{"compound": "amorphous InGaZnO4 (cooled at 270 K/ps)", "system": "O atom (bonded to 2 In and 1 Ga; 3.18 Å from the defect) at an O vacancy (charge 0; the missing O was bonded to 2 In and 1 Ga; nearest metals In at 1.7 Å, In at 2.1 Å, Ga at 2.4 Å, Ga at 3.1 Å and Ga at 3.4 Å)", "method": "HSE06 on r²SCAN geometries", "remark": "such values missed their lab check; a learned potential made the glass; the structure isn't a minimum in HSE06", "¹⁷O NMR quadrupolar coupling parameter C_Q [MHz]": 5.77}